First-principles data

W4S5Se3 (Pm) / LDA / calculated lowest direct bandgap: 1.203 eV
hexagonal Ni₂AsBi (P6̄m2), +0.75% biaxial strain in the (0001) plane / PBE / calculated E_gap: 0.0 eV
monoclinic aluminium niobate, -3% biaxial strain in the (001) plane / HSEsol / calculated E_gap: 5.1 eV
tetragonal ordered Cd₀.₅Hg₀.₅Te (P4̄m2), +1% uniaxial strain along [100] / PBEsol / mean atomic volume: 35 Å³ per atom